First-principles data

At the RPA@r²SCAN level, AuS [Fm-3m] shows an energy relative to the P21/c structure of 273.5 meV/atom.
At the DFT-PBEsol level, ReO3-type WO3 shows an energy relative to the P21/c structure of 23.30 meV/atom.